Calculated properties

Within r2SCAN + transition-state theory, a-Ga-Zn-O (Ga:Zn = 5:1) containing an H_i defect (174-atom sample no. 7) (remark: a learned potential made the glass; not checked against measurements) is found to have a proton diffusivity relative to that of the deuteron at 100 °C of 2.1, a proton diffusivity relative to that of the deuteron at 200 °C of 1.8, a proton diffusivity relative to that of the deuteron at 300 °C of 1.7 and a proton diffusivity relative to that of the deuteron at 400 °C of 1.6.

low-density amorphous InGaZnO4 (mass density 5.24 g/cm³) containing an H_i defect (168-atom sample no. 4) was studied in r2SCAN + transition-state theory (remark: a learned potential made the glass; not checked against measurements), where its proton diffusivity relative to that of the deuteron at 100 °C equals 3.4, its proton diffusivity relative to that of the deuteron at 200 °C equals 2.8, its proton diffusivity relative to that of the deuteron at 300 °C equals 2.4 and its proton diffusivity relative to that of the deuteron at 400 °C equals 2.2.